Simulation summary

DFT-PBEsol predicts that polar orthorhombic (Pca21) HfO2 with Ca on 3.12% of the cation sites and W on 3.12% of the cation sites (stress-free, one quasi-random Hf30CaWO64 cell, uniform polarization reversal with oxygen crossing the cation planes, through Pbcm) (remark: not checked against measurements) has a polarisation switching barrier of 162.3 meV per formula unit, an energy difference between the reversed and initial states at fixed dopant positions of 0.5 meV per formula unit and a spontaneous polarisation along c, taken as half the switched charge of 68.3 μC cm⁻².

DLPNO-CCSD(T)/CBS//B3LYP-D4 plus ωB97M-V/SMD solvation predicts that the aqueous cleavage of the Si-O bond of SiF3-OSiH3 (a cluster model of SiO2) by F⁻ (1 further explicit water, etchant at 1 mol/L, associative path) (remark: this method missed its lab check; no saddle was found, so a constrained structure stands in for it; with so few waters the separated reactants lie too high, so the etchant seems too reactive) has a free energy of TS1 (Si–O formation with H transfer) relative to the isolated reactants at 25 °C of 29.2 kJ/mol.

DFT-r2SCAN predicts that a complex of substitutional Te on the As site and an As monovacancy (TeAs–VAs) in zincblende GaAs (F-43m) (net spin moment: 1 μB for charge +1, 0 μB for charge 0) (remark: one charge is never the lowest (negative U); one vibration describes it poorly; from an extrapolated curve; such values missed their lab check) has a Huang–Rhys factor in charge state +1, starting from the geometry of charge state 0 of 44.

TASK predicts that a Ga vacancy with added H near the interface of amorphous HfO2 on amorphous InGaZnO4 (at a depth of 1.0 Å in amorphous InGaZnO4 from interface 1) (remark: one site in one model; a metastable level in HSE06; the glass itself may hold the carrier; includes a wider rearrangement of the stack; the same calculation in HSE06 missed its lab check) has a (0/-1) charge transition level above the VBM of amorphous InGaZnO4 of 2.10 eV.

RPBE ΔSCF on r²SCAN+rVV10 geometries gives a Cl atom (in Cl2W; bonded to W) of reacted WCl6 (split into Cl2W (on Mo) and 4 × Cl (on Mo)) on bare Mo(110) surface (θ = 0.89 nm⁻²) (remark: its lab check passed, but had no case like this; other products may be lower) a Cl 2p3/2 core-level binding energy (CLBE, Fermi-level reference, aligned to one measured peak) of 198.48 eV.

DFT-HSE06 predicts that a complex of substitutional Mg on the Si site and F at an interstitial site (Mg_Si–F_i) in 4H-SiC (P63mc) (lowest-energy configuration for each charge state) (remark: the spin is unsure; not checked against measurements) has a lowest principal value of the force dipole tensor at defect charge q = +1, Fermi level at the top of the valence band (positive when it dilates the crystal) of 18.5 eV, an intermediate principal double-force moment of the defect (elastic dipole, positive = expansive), charge +1, Fermi level at the top of the valence band of 19.5 eV and a largest principal value of the elastic dipole tensor in charge state +1 with the Fermi level at the VBM (positive for lattice expansion) of 27.7 eV.

DFT-r2SCAN gives hexagonal Al3Ir (P63/mmc) (Na3As-type, uniaxial tension along [2-1-10], other stress components relaxed) (remark: past the first instability in r2SCAN) a shortest Ir–Al bond length at peak stress among bonds present in the unstrained crystal of 2.45 angstrom, a d_max(Ir–Al) at peak stress over pairs that are neighbors at zero strain of 3.22 angstrom, a min. Al-Al distance at max. stress (neighbors defined at zero strain) of 2.66 angstrom and a longest Al–Al bond length at peak stress (bonds as defined in the unstrained crystal) of 3.14 angstrom.

HISS gives V_O + F near the interface of a-ZrO2 on a-Al2O3 (at a depth of 1.8 Å in amorphous ZrO2 from interface 1) (remark: one site in one model; a lower structure may be missing; not checked against measurements) an energy change on passivation, atoms exchanged with F2 molecules, Fermi level at midgap of amorphous ZrO2 (negative if exothermic) of -3.75 eV and a DFT reaction energy of HF passivation with 1/2 H2 by-product, E_F at mid-gap in amorphous ZrO2 (negative values exothermic) of -0.71 eV.

RPBE gives N_i at the (011) twin boundary in NiSi (MnP structure) (1.51 at/nm² of solute) (remark: not checked against measurements) a segregation energy relative to the equivalent site in bulk NiSi (negative if bound), most stable site of -0.42 eV.

rev-vdW-DF2 gives the band of the Ga-O stretch of O bonded to Al, Ga and In (mixed with the Al-O stretch of O bonded to Al, Ga and In; skeletal bend at In bonded to five O; one mode per cell) at the reacting site before the step O-H* + O-AlMe2* → (O)2AlMe* + CH4 (earlier: AlMe3 monomer binds at O-H and loses Me as CH4) on amorphous InGaZnO4 with a surface OH density of 6.9 nm⁻² (computational cell 1.2 nm² in area) (remark: one small patch, and a learned potential made the glass) a mean length of the bonds involved in the stretch of 1.828 angstrom.

r²SCAN+rVV10 gives substitutional Ag on the Mg site (AgMg) in cubic CdMg3Te4 (P-43m) (atomically ordered alloy) (remark: this charge state isn't settled) a nearest-neighbour distance d_NN of Ag (neighbour: Te), charge +1 of 2.74 angstrom and a distance of the Ag atom from the lattice site, charge +1 of 0.09 angstrom.

harmonic transition-state theory on rev-vdW-DF2 predicts that the reaction cyclo[CCHCH(O)CHCH]* → cyclo[CCHCHCHCH]* + O* on Pt(111) (remark: this method missed its lab check on barriers) has a 200 °C forward rate constant, log10(k/s⁻¹) of 3.7, a 300 °C forward rate constant, log10(k/s⁻¹) of 5.5, a 400 °C forward rate constant, log10(k/s⁻¹) of 6.7 and a log10 of the backward rate constant in site⁻¹ s⁻¹ at 300 °C and unit coverages of 4.0.